Calculated properties

| formula | case | method | remark | Burstein–Moss shift of the undoped host at the same electron concentration in the rigid-band approximation [eV] | optical effective mass of the undoped host in the rigid-band approximation at the same electron concentration [m_0] | unscreened intraband plasma energy ħω_p of the dopant-free host with the Fermi level rigidly shifted to the same electron density [eV] |
|---|---|---|---|---|---|---|
| Br_S-doped wurtzite CdS (P63mc, 6.25% of S sites, 1.2×10²¹ cm⁻³) | non-SOC calculation, ordered array of charge-neutral dopants, undoped r2SCAN+rVV10 cell parameters | TASK on r2SCAN geometries | the same calculation in HSE06 missed its lab check | 1.312 | 0.530 | 1.80 |
| P42/mnm SnO2 with [I_O] = 1.1×10²¹ cm⁻³ (2.08% of O sites) | periodic array of neutral dopants, undoped r2SCAN lattice, site symmetry m, no SOC | LAK on r2SCAN geometries | the same calculation in HSE06 missed its lab check; another form is close in energy, and other methods may prefer it | 1.445 | 0.408 | 1.97 |
| bulk ZnO (P63mc) in which bismuth occupies 2.78% of the zinc positions (impurity density 1.2×10²¹ cm⁻³) | neutral dopants in a periodic supercell, undoped r2SCAN lattice parameters, without SOC | HSE06 on r2SCAN geometries | this method missed its lab check | 1.320 | 0.447 | 1.90 |
| Al-doped wurtzite CdSe (P6₃mc) with Al on 2.78% of the Cd sites (4.9×10²⁰ cm⁻³) | non-SOC calculation, ordered array of charge-neutral dopants, undoped r2SCAN+rVV10 cell parameters | r2SCAN | the same calculation in HSE06 missed its lab check | 1.240 | 0.333 | 1.42 |